DFT results

Sn(NMe2)4 adsorbed on α-cristobalite SiO2(101) with 4.9 Si-CH3 per nm² (adsorbed without dissociation, 0.61/nm²) was studied in r2SCAN+rVV10 (remark: not checked against measurements; at best metastable, as a reacted form is lower in r2SCAN+rVV10), where its adsorption energy (negative if bound) equals -0.58 eV.